DFT results

Q: What does r2SCAN+rVV10 give for the band of the Si-O stretch of OH bonded to Si (mixed with the motion of the slab's own bonds; the higher in wavenumber of 2 such; 2 modes per cell) at the reacting site after the step O-H* + SiMe3(NMe2) → O-SiMe2(NMe2)* + CH4 on amorphous SiO2 surface model (OH coverage = 4.1 nm⁻²) (1.5 nm² cell) (remark: not checked against measurements; one small patch, and a learned potential made the glass; noisy force constants; the product may have lower forms)?
A: The out-of-plane IR intensity per cell is 130 km/mol.

Q: What does PBEsol give for the band of the bend of SiH bonded to three C (mixed with the motion of the slab's own bonds; skeletal bend at C bonded to four Si; the 2nd highest in wavenumber of 3 such; 8 modes per cell) at the reacting site after the step SiH4(g) → SiH3* + H* (at two bonded surface atoms (bare Si and bare C)) on (11-20)-oriented 4H-SiC with hydrogen surface termination outside the reaction site (1.1 nm² cell) (remark: not checked against measurements; the product may have lower forms; less sure, as it couples to atoms that were held)?
A: The out-of-plane IR intensity per cell is 17 km/mol.